We ran RPBE//r²SCAN+rVV10 on the reaction Zr* + F* + Sn(acac)2(g) → Zr(acac)* + SnF(acac)(g) at a top Zr atom (originally bonded to 6 F; already out on the surface, 6.4 Å from its lattice site) on fluorinated monoclinic ZrO2(-111), with 18.0 F per nm² (in a rebuilt form of the surface, 1.33 nm² cell) (remark: not checked against measurements; includes a rearrangement of the surface; the surface has many rebuilt forms, and lower ones may exist; the surface is metastable, as it has a lower form) and found that its ΔE_uptake of the ligand is -0.05 eV.